Simulation summary

compound, space group, system, method, remark, highest phonon wavenumber at q = 0 (without LO–TO splitting) [1/cm]
Ti3Nb3Ge4, Amm2, -, SevenNet-l3i5 (machine-learned potential), without LO-TO splitting, 297
In2Al4PSb5, P3m1, -, PET-MAD-S 1.6 (machine-learned potential), without LO-TO splitting, 355
Ca4Cu3Zn, Pmm2, -, SevenNet-0 (machine-learned potential), without LO-TO splitting, 170
Co3NP, Cmcm, -, MACE-MPA-0 (machine-learned potential), without LO-TO splitting, 442
β-KrF2, P42/mnm, at 8 GPa, HSE06+D3, without LO-TO splitting, 591
Cs2ThI6, Fm-3m, -, PET-OMat-S (machine-learned potential), without LO-TO splitting, 143
Cu4NiSn, C2, -, MACE-MPA-0 (machine-learned potential), without LO-TO splitting, 232
Mo4CoPt2Ni, Amm2, -, MACE-MPA-0 (machine-learned potential), without LO-TO splitting, 181